Q: What does r2SCAN+rVV10 give for the reaction Ru(tmm)(CO)3 → Ru(tmm)(CO)2* + CO (Ru(tmm)(CO)3 = tricarbonyl(trimethylenemethane)ruthenium) at a full inhibitor layer of benzoic acid (bound by PhCOOH + NH2* → C7H5O2* + NH3; 4.3 per nm²), less one molecule per cell, on amorphous Si3N4 with 4.3 NH2 and 4.3 NH per 100 Å² of surface (surface cell area 1.16 nm²) (remark: not checked against measurements; a higher saddle may lie on the way; from a constrained structure, not a true saddle; its edge-sharing tetrahedra may be unusually reactive; one patch of a glass that a learned potential made; the slab has a lower form)?
A: The energy of the transition state with respect to the separated reactants is 2.49 eV, the activation barrier from the adsorbed state is 3.06 eV and the transition-state energy difference between the inhibited and uninhibited surfaces (inhibited − uninhibited, each at its best site) is 1.57 eV.

Task: estimate the rev-vdW-DF2//r2SCAN+rVV10 result for the reaction O-H* + MoF6 → O-MoF5* + HF at a full inhibitor layer of trimethoxy(propyl)silane (bound by Si(nPr)(OMe)3 + H* → SiC5H13O2* + CH4O; 2.8 per nm²) on amorphous SiO2 surface with an OH density of 4.1 nm⁻² (surface cell area 1.45 nm²) (remark: not checked against measurements; one patch of a glass that a learned potential made; the slab has a lower form).
Answer: energy of the transition state with respect to the separated reactants 2.17 eV, activation barrier from the adsorbed state 2.37 eV, ΔEr for forming the adsorbed products from the non-interacting reactants 1.98 eV and ΔE, separated reactants → separated products 1.44 eV

Task: estimate the optB88-vdW//r2SCAN+rVV10 result for the reaction Ru(tmm)(CO)3 → Ru(tmm)(CO)2* + CO (Ru(tmm)(CO)3 = tricarbonyl(trimethylenemethane)ruthenium) at a full inhibitor layer of aniline (bound by aniline + OH* → C6H6N* + H2O; 4.5 per nm²) on amorphous Al2O3 surface with an OH density of 7.2 nm⁻² (surface cell area 1.11 nm²) (remark: not checked against measurements; a surface atom is drawn up, over an unknown barrier; from a constrained structure, not a true saddle; one patch of a glass that a learned potential made; the slab has a lower form).
Answer: energy of the transition state with respect to the separated reactants 5.80 eV, activation barrier from the adsorbed state 6.42 eV and transition-state energy difference between the inhibited and uninhibited surfaces (inhibited − uninhibited, each at its best site) 5.23 eV

Task: estimate the rev-vdW-DF2//r2SCAN+rVV10 result for the reaction Ta(NtBu)(NMe2)3 → Ta(NtBu)(NMe2)2* + NMe2* (Ta(NtBu)(NMe2)3 = (tert-butylimido)tris(dimethylamido)tantalum) at a full inhibitor layer of butanethiol (bound by BuSH → C4H9* + S* + ½ H2; 2.7 per nm²) on bare W(110) (1.48 nm² cell) (remark: not checked against measurements; the inhibitors move aside, over an unknown barrier).
Answer: energy of the transition state with respect to the separated reactants 0.37 eV, activation barrier from the adsorbed state 1.19 eV, transition-state energy difference between the inhibited and uninhibited surfaces (inhibited − uninhibited, each at its best site) 4.09 eV and ΔEr for forming the adsorbed products from the non-interacting reactants -0.32 eV

Task: estimate the r2SCAN+rVV10 result for the reaction [C4H10N]* + Ru(EtCp)2 → EtCp* + [C4H10N]Ru(EtCp) (Ru(EtCp)2 = bis(ethylcyclopentadienyl)ruthenium) at a full inhibitor layer of butylamine (bound by BuNH2 → C4H10N* + ½ H2; 6.1 per nm²), less one molecule per cell, on pristine Cu(111) (surface cell area 1.48 nm²) (remark: not checked against measurements; a higher saddle may lie on the way; an inhibitor lifts off the surface, over an unknown barrier; from a constrained structure, not a true saddle; includes a rearrangement of the surface; the reference layer relaxed to a lower form; the top may be a constrained point on the way into the layer).
Answer: energy of the transition state with respect to the separated reactants 2.03 eV and activation barrier from the adsorbed state 2.77 eV

Q: What does r2SCAN+rVV10 give for the reaction O-H* + HfCp2Me2 → O-Hf(C5H5)2Me* + CH4 (HfCp2Me2 = bis(cyclopentadienyl)dimethylhafnium) at a full inhibitor layer of bis(dimethylamino)dimethylsilane (bound by SiMe2(NMe2)2 + H* → SiC4H12N* + C2H7N; 1.7 per nm²), less one molecule per cell, on amorphous HfO2 surface with an OH density of 6.7 nm⁻² (surface cell area 1.19 nm²) (remark: not checked against measurements; one patch of a glass that a learned potential made)?
A: The energy of the transition state with respect to the separated reactants is -0.11 eV, the activation barrier from the adsorbed state is 1.06 eV, the transition-state energy difference between the inhibited and uninhibited surfaces (inhibited − uninhibited, each at its best site) is 0.33 eV, the ΔEr for forming the adsorbed products from the non-interacting reactants is -2.38 eV and the ΔE, separated reactants → separated products is -2.14 eV.

Task: estimate the r2SCAN+rVV10 result for the reaction Ru(tmm)(CO)3 → Ru(tmm)(CO)2* + CO* (Ru(tmm)(CO)3 = tricarbonyl(trimethylenemethane)ruthenium) at a full inhibitor layer of aniline (bound by aniline → C6H6N* + ½ H2; 1.9 per nm²) on pristine Ru(0001) (surface cell area 1.57 nm²) (remark: not checked against measurements).
Answer: energy of the transition state with respect to the separated reactants -3.72 eV, activation barrier from the adsorbed state 0.11 eV, transition-state energy difference between the inhibited and uninhibited surfaces (inhibited − uninhibited, each at its best site) 0.22 eV and ΔEr for forming the adsorbed products from the non-interacting reactants -4.05 eV

Q: What does r2SCAN+rVV10 give for the reaction Si-O + HBr → Si-Br + H-O of one molecule with one Si-O bond in organosilicate glass (SiCOH) with CH3/Si = 2/3 (Si27C18O45H54 model) (representative scissile bond of 1.61 Å, attacked Si center 4-fold coordinated by O, departing O 2-fold by Si with a bond angle of 145°) (remark: barely checked against measurements; the glass is a bond-switching model; probably about 0.2 eV too low, to judge by coupled cluster on molecules)?
A: The energy of the transition state with respect to the separated reactants (free molecule and glass) is 1.26 eV and the reaction barrier measured from the molecule's most stable state beside the bond is 1.69 eV.